DFT results

formula  space group  functional  remark  result
NbFePtPd  I-4m2  GGA-PBEsol  -  K0 230 GPa
orthorhombic Al4CuPdY2  Amm2, orthorhombic  optB86b-vdW  doubtful: it includes the strain energy of another functional's geometry  enthalpy of formation -0.7 eV atom⁻¹